Calculated properties

MgScInS4 [Imma], Bi substituting for Sc, 1 in 4 | HSE06 hybrid DFT | calculated largest energy gap near the Fermi level 1.133 eV | calculated E_LUMO − E_HOMO 1.133 eV